Computed values

(001) RhZrMg surface (space group Pnma, orthorhombic), 16.3 Å film; DFT (r2SCAN); surface energy γ: 1.93 J/m^2
(110) In2PtBa surface (space group Cmcm, orthorhombic), 8.4 Å film; DFT (r2SCAN); surface energy γ: 0.80 J/m^2
(010) Cd3S2Te surface (space group Fdd2, orthorhombic), 12.8 Å film; Stillinger-Weber (force field); surface energy γ: 0.74 J/m^2
(001) Co4ZrP2 surface (space group P42/mnm, tetragonal), 8.7 Å film; hybrid DFT (HSE06) (remark: doubtful: it includes the strain energy of another functional's geometry); surface energy γ: 2.09 J/m^2
(110) ZnHgSSe surface (space group P2221, orthorhombic), 16.3 Å film; hybrid DFT (HSE06); surface energy γ: 0.23 J/m^2
(11-20) ZnNiIrBa surface (space group R3m, rhombohedral), 4.3 Å film; MACE-MPA-0 (machine-learned potential); surface energy γ: 0.98 J/m^2
(311) Ir3Cr surface (space group Pm-3m, cubic), 4.6 Å film; PET-OMat-S (machine-learned potential); surface energy γ: 2.82 J/m^2
(110) ScY2Mg surface (space group P4/mmm, tetragonal), 5.0 Å film; DFT-LDA (remark: doubtful: it includes the strain energy of another functional's geometry); surface energy γ: 1.02 J/m^2
(010) TiZrN surface (space group C2/m, monoclinic), 6.3 Å film; DFT (r2SCAN); surface energy γ: 2.35 J/m^2
CaCo2BP (space group I4mm), (100) surface, 7.2 Å film; SevenNet-l3i5 (machine-learned potential); surface energy γ: 1.54 J/m^2
(001) Sn6Ni4Ca surface (space group I-42m, tetragonal), 9.4 Å film; DFT (PBEsol); surface energy γ: 0.66 J/m^2
(110) Cd2Sr surface (space group Imma, orthorhombic), 8.5 Å film; r²SCAN+D3(BJ)-ATM; surface energy γ: 0.86 J/m^2
(100) Zn3AuCa surface (space group I4mm, tetragonal), 6.1 Å film; WC (remark: doubtful: it includes the strain energy of another functional's geometry); surface energy γ: 1.24 J/m^2
(110) CuPdYLa surface (space group F-43m, cubic), 10.0 Å film; PET-OMat-S (machine-learned potential); surface energy γ: 0.65 J/m^2
(110) Al5Ni4Ta surface (space group P4/mmm, tetragonal), 8.0 Å film; hybrid DFT (HSE06) (remark: doubtful: it includes the strain energy of another functional's geometry); surface energy γ: 1.91 J/m^2
MgLa2Al (space group P4/mmm), (110) surface, 5.3 Å film; r²SCAN+D3(BJ)-ATM; surface energy γ: 0.94 J/m^2
(11-20) CdK2Cs2P2 surface (space group R-3m, rhombohedral), 14.4 Å film; SOGGA (remark: doubtful: it includes the strain energy of another functional's geometry); surface energy γ: 0.26 J/m^2
(110) FeTi3N surface (space group Cmcm, orthorhombic), 11.4 Å film; hybrid DFT (HSE06) (remark: doubtful: it includes the strain energy of another functional's geometry); surface energy γ: 2.67 J/m^2
(110) NiPd2Pt3Co4 surface (space group P4/mmm, tetragonal), 7.5 Å film; DFT (PBEsol); surface energy γ: 2.40 J/m^2
(001) Co2Mo surface (space group Cmcm, orthorhombic), 6.1 Å film; hybrid DFT (HSE06) (remark: doubtful: it includes the strain energy of another functional's geometry); surface energy γ: 0.79 J/m^2
(11-20) Co2Ir surface (space group P-6m2, hexagonal), 3.9 Å film; DFT (PBEsol) (remark: not the ground state); surface energy γ: 2.99 J/m^2
CsSnSb (space group C2/m), (010) surface, 8.9 Å film; r²SCAN+SOC (remark: doubtful: it includes the strain energy of another functional's geometry); surface energy γ: 0.28 J/m^2
Pd2P (space group Fm-3m), (311) surface, 8.5 Å film; hybrid DFT (HSE06) (remark: doubtful: it includes the strain energy of another functional's geometry); surface energy γ: 1.03 J/m^2
HfO2 (hafnium dioxide) (space group Pbcn, orthorhombic), (001) facet, 10.4 Å film; hybrid DFT (HSE06); surface energy γ: 1.62 J/m^2
(11-20) AlYMgGe2 surface (space group P3m1, trigonal), 6.4 Å film; DFT (PBEsol); surface energy γ: 1.17 J/m^2
(11-20) CoFe7 surface (space group P-6m2, hexagonal), 4.9 Å film; SevenNet-l3i5 (machine-learned potential); surface energy γ: 2.07 J/m^2
(101) AlNiNO surface (space group P4/nmm, tetragonal), 15.6 Å film; DFT (PBEsol); surface energy γ: 0.75 J/m^2
(101) Ni3Co2 surface (space group I4/mmm, tetragonal), 9.7 Å film; PET-OMat-S (machine-learned potential); surface energy γ: 2.45 J/m^2
(11-20) AuNiPd2 surface (space group R-3m, rhombohedral), 8.3 Å film; DFT (PBEsol); surface energy γ: 1.77 J/m^2
Ta2NbW3 (space group Cmmm), (010) surface, 6.8 Å film; MACE-MPA-0 (machine-learned potential); surface energy γ: 2.88 J/m^2
(010) SnRhY2 surface (space group P21/m, monoclinic), 7.7 Å film; DFT (PBEsol); surface energy γ: 1.30 J/m^2
InAl4P2As3 (space group Cm), (010) surface, 4.0 Å film; r²SCAN+D3(BJ) (remark: doubtful: it includes the strain energy of another functional's geometry); surface energy γ: 0.80 J/m^2